First-principles data

## In-Ga-Zn oxide (amorphous, 3:1:1 metal atomic ratio), In atom (bonded to 5 O at 2.09 to 2.29 Å), defect-free, quenched sample 6
DFT (r2SCAN) results
remark: such values missed their lab check, which had only other elements; a learned potential made the glass
¹¹⁵In C_Q: 276 MHz
asymmetry parameter η of the electric field gradient tensor: 0.64

## amorphous InGaZnO4 of low density (5.53 g/cm³), In atom (bonded to 5 O; 3.81 Å from the defect) at an O vacancy (charge 0; the missing O was bonded to 2 In and 2 Ga; nearest metals Ga at 1.8 Å, In at 1.9 Å, Ga at 2.4 Å, In at 2.6 Å and Ga at 3.4 Å)
HSE06 on r²SCAN geometries results
remark: such values missed their lab check, which had only other elements; a learned potential made the glass
¹¹⁵In C_Q: -238 MHz

## amorphous In-Zn oxide (In:Zn = 2:1), In atom (bonded to 4 O at 2.06 to 2.15 Å), defect-free, quenched sample 4
HSE06 on r²SCAN geometries results
remark: such values missed their lab check, which had only other elements; a learned potential made the glass
¹¹⁵In C_Q: 204 MHz

## amorphous In2O3, In atom (bonded to 4 O; 3.12 Å from the defect) at interstitial H (charge -1; as H on metal; nearest metals In at 1.9 Å, In at 2.8 Å, In at 2.8 Å, In at 3.1 Å and In at 3.5 Å)
HSE06 on r²SCAN geometries results
remark: such values missed their lab check, which had only other elements; a learned potential made the glass; usually not the lowest form at this charge
¹¹⁵In C_Q: -206 MHz

## amorphous In-Zn-O with In:Zn = 1:5, In atom (bonded to 4 O; to 5 O without the defect; 2.42 Å from the defect) at an O vacancy (charge +2; the missing O was bonded to 2 In and 2 Zn; nearest metals In at 2.4 Å, In at 2.5 Å, Zn at 2.6 Å, Zn at 2.6 Å and Zn at 3.4 Å)
DFT (r2SCAN) results
remark: such values missed their lab check, which had only other elements; a learned potential made the glass
¹¹⁵In C_Q: -290 MHz
asymmetry parameter η of the electric field gradient tensor: 0.28

## In-Ga-Zn oxide (amorphous, 1:4:1 metal atomic ratio), In atom (bonded to 5 O at 2.00 to 2.24 Å), defect-free, quenched sample 7
HSE06 on r²SCAN geometries results
remark: such values missed their lab check, which had only other elements; a learned potential made the glass
¹¹⁵In C_Q: 145 MHz

## amorphous In-Ga-O with In:Ga = 2:1, In atom (bonded to 5 O; 2.86 Å from the defect) at an O vacancy holding two H (charge +2; as one H on metal and a hydroxyl; the missing O was bonded to 2 In and 2 Ga; nearest metals Ga at 1.9 Å, In at 2.2 Å, In at 2.3 Å, Ga at 3.3 Å and Ga at 3.5 Å)
LAK on r²SCAN geometries results
remark: such values missed their lab check, which had only other elements; a learned potential made the glass
¹¹⁵In C_Q: -158 MHz

## In-Ga-Zn oxide (amorphous, 3:1:2 metal atomic ratio), In atom (neighbours O at 2.06, 2.11, 2.17 and 2.19 Å; H at 1.81 Å; nearest metal Zn at 3.01 Å; 1.81 Å from the defect) at an O vacancy holding one H (charge -1; as H on metal; the missing O was bonded to 3 In; nearest metals In at 1.9 Å, In at 2.2 Å, In at 2.2 Å, Zn at 3.5 Å and Zn at 3.5 Å)
HSE06 on r²SCAN geometries results
remark: such values missed their lab check, which had only other elements; a learned potential made the glass; it may ionize in a larger cell; metals trap two of the electrons, and in HSE06 such forms are almost never as stable as charge +1; includes a lasting rearrangement of the glass
¹¹⁵In C_Q: 236 MHz
asymmetry parameter η of the electric field gradient tensor: 0.73

## amorphous In-Ga-O with In:Ga = 3:1, In atom (bonded to 6 O at 2.05 to 2.34 Å), defect-free, quenched sample 6
HSE06 on r²SCAN geometries results
remark: such values missed their lab check, which had only other elements; a learned potential made the glass
¹¹⁵In C_Q: -267 MHz

## In-Ga-Zn oxide (amorphous, 4:1:1 metal atomic ratio), In atom (bonded to 6 O; to 5 O without the defect; 3.92 Å from the defect) at an O vacancy holding one H (charge +1; as H on metal; the missing O was bonded to 4 In; nearest metals In at 2.1 Å, In at 2.2 Å, In at 2.3 Å, In at 2.8 Å and In at 3.8 Å)
LAK on r²SCAN geometries results
remark: such values missed their lab check, which had only other elements; a learned potential made the glass
¹¹⁵In C_Q: 212 MHz

## In-Ga-Zn oxide (amorphous, 5:1:6 metal atomic ratio), In atom (bonded to 6 O and 1 H; to 6 O without the defect; 2.08 Å from the defect) at interstitial H (charge -1; as H on metal; nearest metals In at 1.9 Å, In at 2.1 Å, Zn at 2.7 Å, Zn at 2.9 Å and In at 3.1 Å)
HSE06 on r²SCAN geometries results
remark: such values missed their lab check, which had only other elements; a learned potential made the glass; usually not the lowest form at this charge
¹¹⁵In C_Q: 281 MHz

## In-Ga-Zn oxide (amorphous, 5:1:3 metal atomic ratio), In atom (bonded to 6 O; 3.97 Å from the defect) at an O vacancy holding two H (charge +2; as one H on metal and a hydroxyl; the missing O was bonded to 2 In and 2 Zn; nearest metals In at 1.9 Å, Zn at 2.1 Å, Zn at 2.2 Å, In at 2.6 Å and Zn at 3.7 Å)
HSE06 on r²SCAN geometries results
remark: such values missed their lab check, which had only other elements; a learned potential made the glass
¹¹⁵In C_Q: 187 MHz

## amorphous In-Ga-O with In:Ga = 1:1, In atom (bonded to 6 O at 2.15 to 2.26 Å), defect-free, quenched sample 6
HSE06 on r²SCAN geometries results
remark: such values missed their lab check, which had only other elements; a learned potential made the glass
¹¹⁵In C_Q: 220 MHz

## In-Ga-Zn oxide (amorphous, 3:2:1 metal atomic ratio), In atom (neighbours O at 2.05, 2.08, 2.09, 2.13 and 2.61 Å; nearest metal Ga at 3.18 Å; 2.47 Å from the defect) at an O vacancy (charge +2; the missing O was bonded to 2 In, 1 Ga and 1 Zn; nearest metals In at 2.5 Å, Zn at 2.5 Å, In at 2.6 Å, Ga at 3.1 Å and Ga at 3.1 Å)
HSE06 on r²SCAN geometries results
remark: such values missed their lab check, which had only other elements; a learned potential made the glass
¹¹⁵In C_Q: -267 MHz
asymmetry parameter η of the electric field gradient tensor: 0.45

## In-Ga-Zn oxide (amorphous, 2:1:3 metal atomic ratio), In atom (bonded to 5 O; 2.96 Å from the defect) at an O vacancy holding one H (charge +1; as H on metal; the missing O was bonded to 1 In, 1 Ga and 1 Zn; nearest metals Zn at 1.9 Å, In at 2.2 Å, In at 3.0 Å, Zn at 3.1 Å and Zn at 3.1 Å)
HSE06 on r²SCAN geometries results
remark: such values missed their lab check, which had only other elements; a learned potential made the glass; includes a lasting rearrangement of the glass
¹¹⁵In C_Q: 256 MHz

## In-Ga-Zn oxide (amorphous, 1:2:1 metal atomic ratio), In atom (bonded to 5 O; to 6 O without the defect; 2.41 Å from the defect) at an O vacancy (charge +2; the missing O was bonded to 2 In and 1 Ga; nearest metals Ga at 2.4 Å, In at 2.4 Å, In at 2.4 Å, Zn at 3.0 Å and In at 3.6 Å)
DFT (r2SCAN) results
remark: such values missed their lab check, which had only other elements; a learned potential made the glass
¹¹⁵In C_Q: 96 MHz
asymmetry parameter η of the electric field gradient tensor: 0.66